Calculated properties

[optB88-vdW//r²SCAN+rVV10] amorphous SiO2 with 4.1 OH per nm², reaction O-[C3H9Si]* + ZrCp(NMe2)3 → O-Zr(C5H5)(NMe2)2* + [C3H9Si]NMe2 (ZrCp(NMe2)3 = (cyclopentadienyl)tris(dimethylamido)zirconium) at a full inhibitor layer of (dimethylamino)trimethylsilane (bound by SiMe3(NMe2) + H* → SiC3H9* + C2H7N; 2.8 per nm²), less one molecule per cell,, 1.45 nm² cell (remark: not checked against measurements; a spectator ligand has slipped on or left its metal; one patch of a glass that a learned potential made; the slab has a lower form): ΔEr for forming the adsorbed products from the non-interacting reactants = -0.12 eV
[rev-vdW-DF2//r²SCAN+rVV10] bare TiN(100), reaction [C6H5N]H* + Mn(iPr-amd)2 → [C6H5N]Mn(iPr-amd)* + HiPr-amd (Mn(iPr-amd)2 = bis(N,N'-diisopropylacetamidinato)manganese) at a full inhibitor layer of aniline (bound by aniline → C6H6N* + ½ H2; 4.5 per nm²), less one molecule per cell,, 1.78 nm² cell (remark: not checked against measurements): ΔEr for forming the adsorbed products from the non-interacting reactants = 2.12 eV
[rev-vdW-DF2//r²SCAN+rVV10] clean W(110), reaction HfCl4 → HfCl3* + Cl* at a full inhibitor layer of benzoic acid (bound by PhCOOH → C7H5O2* + ½ H2; 2.0 per nm²), surface cell area 1.48 nm² (remark: not checked against measurements; the inhibitors move aside, over an unknown barrier): ΔEr for forming the adsorbed products from the non-interacting reactants = -0.66 eV
[r²SCAN+rVV10] m-HfO2(-111) with surface chlorine in both bridging (6.9 nm⁻²) and terminal (2.3 nm⁻²) positions, reaction Cl* + Hf(OtBu)4 → OtBu* + HfCl(OtBu)3 (Hf(OtBu)4 = tetrakis(tert-butoxo)hafnium), surface cell area 1.31 nm² (remark: not checked against measurements; includes the strain of a crowded layer): ΔEr for forming the adsorbed products from the non-interacting reactants = -1.04 eV, reaction energy from the separated reactants to the separated products = -0.36 eV, energy required to desorb the gaseous product = 0.68 eV
[r²SCAN+rVV10] clean Mo(110), reaction CoCp(CO)2 → C7H4CoO2* + H* (by C-H scission; CoCp(CO)2 = dicarbonyl(cyclopentadienyl)cobalt), surface cell area 1.12 nm² (remark: not checked against measurements): ΔEr for forming the adsorbed products from the non-interacting reactants = -4.91 eV
[r²SCAN+rVV10] bare Ru(0001), reaction RuO4 → RuO3* + O* at a full inhibitor layer of benzenethiol (bound by PhSH → C6H5S* + ½ H2; 1.9 per nm²), 1.57 nm² cell (remark: not checked against measurements; the inhibitors move aside, over an unknown barrier): ΔEr for forming the adsorbed products from the non-interacting reactants = -4.70 eV
[optB88-vdW//r²SCAN+rVV10] bare Cu(100), reaction HfCp(NMe2)3 → C11H22HfN3* + H* (by C-H scission; HfCp(NMe2)3 = (cyclopentadienyl)tris(dimethylamido)hafnium), 1.01 nm² cell (remark: not checked against measurements): ΔEr for forming the adsorbed products from the non-interacting reactants = -0.66 eV
[optB88-vdW//r²SCAN+rVV10] Si(100)(2×1) saturated with one OH/H pair per dimer (all OH on one side of the row), reaction O-H* + HfCp(NMe2)3 → O-Hf(C5H5)(NMe2)2* + HNMe2 (HfCp(NMe2)3 = (cyclopentadienyl)tris(dimethylamido)hafnium), surface cell area 1.18 nm² (remark: not checked against measurements): ΔEr for forming the adsorbed products from the non-interacting reactants = -1.95 eV, reaction energy from the separated reactants to the separated products = -1.42 eV, ΔE_rxn (separated reactants → separated products, surface annealed) = -1.67 eV, energy required to desorb the gaseous product = 0.53 eV
[rev-vdW-DF2//r²SCAN+rVV10] amorphous MoO3 with 4.1 OH per nm² (a model of molybdenum's native oxide), reaction O-H* + Ru(tmm)(CO)3 → O-Ru(CO)3(tmm·H)* (Ru(tmm)(CO)3 = tricarbonyl(trimethylenemethane)ruthenium) at a full inhibitor layer of bis(dimethylamino)dimethylsilane (bound by SiMe2(NMe2)2 + H* → SiC4H12N* + C2H7N; 2.0 per nm²), less one molecule per cell,, 1.46 nm² cell (remark: not checked against measurements; one patch of a glass that a learned potential made): ΔEr for forming the adsorbed products from the non-interacting reactants = -1.14 eV
[rev-vdW-DF2//r²SCAN+rVV10] clean Co(0001), reaction [C3H9O3Si]* + MoCl5 → Cl* + [C3H9O3Si]MoCl4* at a full inhibitor layer of trimethoxy(propyl)silane (bound by Si(nPr)(OMe)3 → SiC6H15O3* + ½ H2; 1.4 per nm²), less one molecule per cell,, surface cell area 1.47 nm² (remark: not checked against measurements; its electronic state is in doubt; other bonds change too): ΔEr for forming the adsorbed products from the non-interacting reactants = -5.10 eV